We ran PBEsol on As4 Cd1 Ge1 In2 (I4̄2m) (remark: without LO-TO splitting) and found that its highest-frequency Γ mode without LO–TO splitting is 254 cm-1.

We ran PBEsol+DMFT on Hf1 N5 V2 Zr2 (R3̄m) (remark: not the ground state) and found that its max. long-lived d moment (PM state) is 1.691 Bohr magnetons and its maximum equal-time d-shell moment is 2.289 Bohr magnetons.

We ran HSE06+D3 on a freestanding sheet of Al1 P1 S4 (C2/m) (2L) and found that its electron affinity is 3.57 eV.

We ran vdW-DF2 on Hf5 S1 Se8 Te1 (Cm) and found that its calculated lowest direct bandgap is 0.912 eV.